DFT results

| compound | space group | method | remark | formation energy [eV/atom] |
|---|---|---|---|---|
| HfCuSn | P63/mmc | OFR2 | doubtful: it includes the strain energy of another functional's geometry | -0.28 |
| CaMgCo2Si2 | P-3m1 | mBEEF | doubtful: it includes the strain energy of another functional's geometry | -0.35 |
| W3CP | Cmcm | GGA-PBEsol | - | -0.09 |
| ZrAu6Al | P4/mmm | HSE | - | -0.23 |